First-principles data

crystal; symmetry; system; theory; remark; result
MoF6* → MoF5* + F* on Mo(321) already carrying 5.4 × 10¹⁴ CH3/cm²; -; surface cell area 1.11 nm²; rev-vdW-DF2; further bonds break past the saddle; "breaking Mo-F bond distance at the TS 2.52 Å; transition-state imaginary-mode wavenumber with immobile slab atoms, sign dropped 59 cm-1; net Bader charge on the adsorbate in the activated complex -2.04 e; ZPE correction to the forward barrier -0.01 eV"
hydroxylated monoclinic HfO2(001), with 7.6 bridging OH per nm²; -; "reaction O-AlMe2* + H2O → O-AlMe(OH)* + CH4 (co-reactant's ligand exchange; following O-H* + AlMe3 → O-AlMe2* + CH4; the grafted Al is bonded to two O and one OH of the surface), 1.06 nm² supercell"; transition-state theory on RPBE//r²SCAN+rVV10; "r2SCAN+rVV10 missed its lab check on barriers; the barrier may be largely the molecule's release from another site; this method's largest rise lies between other states"; "log10 of the barrier-crossing rate in s⁻¹ per vacant site from the gas phase at 200 °C and 1 Torr -5.6; log10 of the barrier-crossing rate in s⁻¹ per vacant site from the gas phase at 300 °C and 1 Torr -4.4; log10 of the barrier-crossing rate in s⁻¹ per vacant site from the gas phase at 400 °C and 1 Torr -3.5; base-10 logarithm of the forward reaction rate constant (s⁻¹) from the adsorbed complex at 100 °C 0.3; base-10 logarithm of the forward reaction rate constant (s⁻¹) from the adsorbed complex at 200 °C 3.0; base-10 logarithm of the forward reaction rate constant (s⁻¹) from the adsorbed complex at 300 °C 4.7"
the aqueous oxidation of the Si-As bond of SiH2(OH)-AsH2 (a cluster model of arsenic-doped silicon) by H2O2 with HF; -; 3 further explicit waters, etchant at 1 mol/L, its parts already together, multistep oxidation; ωB97M-V/C-PCM//B3LYP-D4; this method missed its lab check; "ΔG of the reactant complex vs. separated reactants (25 °C) 20.0 kJ/mol; free energy ΔG of the reaction intermediate referenced to infinitely separated reactants (adduct, 25 °C) 80.5 kJ/mol; ΔG of the second saddle point relative to separated reactants, As-O bond formation, Si-As and O-O bond rupture, 2 H transfers, 25 °C 84.1 kJ/mol; product-complex free energy at 25 °C, referenced to the free reactants -378.0 kJ/mol"
gaseous Nb(NtBu)H2; -; name: (tert-butylimido)dihydridoniobium; binary-encounter-Bethe (BEB) theory on G0W0 levels//ωB97X-D3(BJ); not checked against measurements; "electron-impact ionisation rate coefficient for Maxwellian electrons at kT = 2 eV 9.1e-16 m³/s; electron-impact ionisation rate coefficient for Maxwellian electrons at kT = 3 eV 6.1e-15 m³/s; electron-impact ionisation rate coefficient for Maxwellian electrons at kT = 5 eV 3.5e-14 m³/s; electron-impact ionisation rate coefficient for Maxwellian electrons at kT = 10 eV 1.6e-13 m³/s"
regular Si–O bond near the interface in a HfO2/SiO2/Si(110) stack; -; 1.0 Å into the amorphous SiO2 from interface 1, the upper (110) face of Si against SiO2, total charge 0, reaction: among the atoms of Si-O + H2O, a step that breaks O-H and forms O-H, O-Hf and Si-O; HISS; "one path at one site in one model; an end point may not be fully relaxed; may include a change elsewhere in the stack; not checked against measurements"; energy of reaction (final minus initial state) 0.34 eV
amorphous oxide of Ga and Zn in the atomic ratio 1:5; -; "O atom (bonded to 1 Ga and 2 Zn; 3.06 Å from the defect) at an O vacancy (charge 0; the missing O was bonded to 2 Ga and 1 Zn; nearest metals Ga at 1.3 Å, Ga at 1.5 Å, Zn at 2.6 Å, Zn at 3.1 Å and Zn at 3.1 Å)"; DFT-r2SCAN; "such values missed their lab check; a learned potential made the glass"; "¹⁷O C_Q 3.69 MHz; quadrupole asymmetry parameter η 0.35"
(101) face of alpha-cristobalite SiO2 carrying 4.9 hydroxyls per square nanometre as single silanols; -; "Cl atom (in Cl3V; bonded to V; accepting an H bond from O; one of 2 alike) of the adsorbed product of the step O-H* + VCl4 → O-VCl3* + HCl, coverage 0.61 × 10¹⁴ cm⁻²"; PBEsol ΔSCF on r²SCAN+rVV10 geometries; "its lab check passed, but had no case like this; the product may have lower forms"; Cl 2p3/2 core-level binding energy (CLBE, from the surface's pre-adsorption vacuum level, aligned to one measured peak) 204.61 eV
Ru(0001) with a terrace I coverage of 4.0 nm⁻²; -; etch step *RuI + *I → RuI2(g) (the Ru is an adatom, and takes I from the terrace), 1.01 nm² surface cell; RPBE//r²SCAN+rVV10; "not checked against measurements; its electronic state is in doubt"; "barrier height 0.23 eV; Ea,rev (from the adsorbed products) 0.06 eV"
initially bare 4H-SiC(11-20) after adsorption of 7.5 I per nm²; -; removal of one surface atom as CI4(g), 1.07 nm² surface cell; RPBE//r²SCAN+rVV10; "not checked against measurements; an upper bound"; removal energy at the easiest site found, with any ligands taken from the surface 2.28 eV
H-terminated Si(100)-(2×1) (one H per dimer atom); -; "O atom (in Cl2OV; bonded to V) of the adsorbed product of the step Si-H* + VOCl3 → Si-VOCl2* + HCl, coverage 0.85 × 10¹⁴ cm⁻²"; PBEsol ΔSCF on r²SCAN+rVV10 geometries; "not checked against measurements; the product may have lower forms; less sure, as electrons probably drifted into a level that the hole pulls down"; O 1s binding energy minus that of O bonded to V in gaseous VOCl3 -3.09 eV
fluorine incorporated in place of oxygen in an amorphous oxide of In, Ga and Zn in the atomic ratio 2:3:1; -; -; DFT-r2SCAN; "a learned potential made the glass; not checked against measurements; some of the neutral vacancies are shallow in r2SCAN, and may ionise in a larger cell"; standard deviation over sites of the Fermi level, counted upwards from the conduction band minimum, at which the ion takes two electrons and parts into a neutral O vacancy and a distant ion (charge +1) 0.28 eV
platinum; Fm-3m; substitutional Rh (Pt site) at the 1/2⟨110⟩ dislocation of 60° character, Burgers vector b = 1/2⟨110⟩, ξ = ⟨110⟩, glide on (111), linear defect density of 1 per 8.3 Å; DFT-PBEsol; -; "dNN(Rh) at the dislocation core 2.69 Å; Loewdin partial charge of the rhodium atom at the dislocation core 0.10 e; distance of the lowest-energy site from the dislocation core centre 5.8 Å; excess Voronoi volume of its most stable site in the clean dislocation core -1.1 %"
a bilayer of α-In2Se3-type Al2Te3 (fourfold side down) in AbBcA CaAbC stacking; -; sites lettered from the bottom, anions in capitals; DFT (LDA); "not checked against measurements; rough, as the gap is nearly or fully closed"; "energy above the AbBcA BcCaB stacking 8.15 meV per unit cell; interlayer distance between facing atomic planes 3.339 Å; electrostatic potential step Δφ across the slab (vacuum above minus below) -2050.4 mV; interlayer C-mode frequency (rigid-layer approximation) 12.0 cm-1; interlayer breathing frequency ωLB in the rigid-layer model 22.1 cm-1"
low-density amorphous structure of InGaZnO4 at 5.24 grams per cubic centimetre; -; O atom (neighbours Ga at 1.81 Å (which has 4 O), Ga at 1.85 Å (4 O), In at 2.08 Å (5 O)), defect-free quenched configuration #5, spectral broadening 1 eV, measured ZnO peak used as the energy calibration standard; LAK with a full core hole on r²SCAN geometries; "such values missed their lab check; a learned potential made the glass"; "photon energy at which the O K-edge absorption cross section first reaches 0.25 Mb 532.65 eV; spectral centroid Ec of the oxygen K-edge absorption in the range 528 to 548 eV 538.72 eV; O K-edge XANES peak energy (peak 1 of 3) 534.4 eV; photon energy of O K-edge absorption peak 2 of 3 537.7 eV; O K-edge XANES peak position (peak 3 of 3) 543.4 eV"
aqueous cleavage of the Ti-N bond of Ti(OH)3-NHTi(OH)3 (a cluster model of the oxidised surface of a nitride of Ti) by oxalic acid; -; 3 additional explicit waters, etchant concentration 1 mol/L, via initial coordination of the entering group to the metal; ωB97M-V/SMD//B3LYP-D4; "this method missed its lab check; includes the metal's uptake of water; the metal may hold too few waters; forms with a further bridge, which can be much lower, were left out"; electronic energy change from the isolated reactants to the product complex -242.2 kJ/mol
alpha-Al2O3; R-3c; Cu on Al's site, net spin 1 μB at charge -1 and 0 μB at charge -2; DFT-HSE06; such barriers missed their lab check, and real ones can be far lower; "classical activation energy for electron capture at charge -1, from the CC diagram 0.54 eV; ΔEb for e⁻ capture (Marcus), initial charge state -1 0.34 eV; Marcus hole-capture barrier, q = -2 2.00 eV"
SiO2 on biaxially strained Si0.75Ge0.25(001) (in-plane lattice constant of Si); -; Si dangling bond (backed by two Si and one Ge, a centre of the Pb family) with added F near the interface, within Si0.75Ge0.25, 0.9 Å from interface no. 1; DFT-HSE06; "one site in one model; the site was built around H, so may be tight; a lower structure may be missing; not checked against measurements"; "E_pass (vs. F2 molecules, EF at Si0.75Ge0.25 midgap, exothermic if negative) -4.84 eV; passivation reaction energy (negative if exothermic) from HF, releasing 1/2 H2, Fermi level at mid-gap of Si0.75Ge0.25 -1.94 eV"
reaction SiH3N(CH3)2* → N(CH3)2* + SiH3* on Ru/Si-terminated CsCl-type RuSi(110) precovered with 12.3 O per nm²; -; surface cell area 0.97 nm²; harmonic transition-state theory on rev-vdW-DF2; "this method missed its lab check on clean surfaces' barriers; the surface itself rearranges; the layer rearranges into a lower form than its reference; an adsorbed state may be short-lived; it may split as it lands; counts from the reactant's rearranged layer; the top may be too high, as its layer is in a higher form than the reactant's; the search may have missed a lower arrangement of the layer; may include a further rebuilding of the surface; may be too fast, as any rise to the separated fragments isn't counted"; "log10 of the forward rate coefficient in s⁻¹ at 200 °C -11.7; log10 of the forward rate coefficient in s⁻¹ at 300 °C -8.0; log10 of the forward rate coefficient in s⁻¹ at 400 °C -5.4"
Ti(N(CH3)2)Cl2(ad) → TiCl2(ad) + N(CH3)2(ad) on Ti5Si3(0001) (Si/Ti termination); -; -; RPBE//rev-vdW-DF2; "this method puts whole depositions too far uphill; the program warned about an electronic state"; reaction energy for separately adsorbed reactants and products 0.21 eV
cubic indium oxide; -; selenium incorporated on the oxygen sublattice, total magnetic moment 0 μB for q = +2 and 1 μB for q = +1; DFT-HSE06; one charge is never the lowest (negative U); "mass-weighted lattice relaxation ΔQ between the +2 and +1 charge states 4.93 amu^½ Å; largest shift in atomic position between the relaxed +2 and +1 charge states 0.33 Å"
β-Si3N4(0001) slab with 6.0 NH2 and 6.0 NH surface sites per nm²; -; reaction NH2* + aniline → NHPh* + NH3 (surface group's replacement), 1.50 nm² supercell; HSE06-D3(BJ)//r²SCAN+rVV10 with a ωB97M-V cluster correction; not checked against measurements; "forward barrier from the adsorbed state 2.17 eV; TS energy relative to isolated reactants 1.56 eV; Ea,rev (from adsorbed products) 1.69 eV; largest energy rise from any state to any later state along the reaction coordinate, including product desorption 2.17 eV"
Hf at the Ru(0001)/O-terminated α-quartz SiO2(0001) coincidence interface; -; lowest-energy interstitial site, 1 solute per 0.82 nm², 13:4 surface-cell coincidence, twist 13.9°, SiO2 strain -0.9% and -0.9%; DFT-r2SCAN; "not checked against measurements; an idealized interface, with no sites tried inside the SiO2"; segregation energy relative to a substitutional site in bulk Ru (negative = favorable segregation) -3.92 eV
cubic yttrium oxide; -; nitrogen–vacancy defect pair (N_O–V_O), charge 0, spin 1/2, about C1 symmetry, nucleus: O with 4 Y at 2.23 to 2.30 Å, 2.23 Å from the atom with the most spin; PBEsol on HSE06 geometries; -; "a_iso(¹⁷O) -8.58 MHz; uniaxial hyperfine constant b of the oxygen-17 nucleus (A∥ = a + 2b) -1.60 MHz; e²qQ/h for ¹⁷O -0.76 MHz; Voronoi spin population of the atom 0.011 electrons"
Al7BN8; Cm; lithium incorporated on the boron sublattice, chemically ordered alloy, elemental reservoirs (Δμi = 0 for all species); r²SCAN with HSE06 band edges; "not converged with the cell's size; not checked against measurements"; "defect formation energy E^f for a mid-gap Fermi level 0.40 eV; preferred defect charge q with the electron chemical potential at mid-gap -2 e"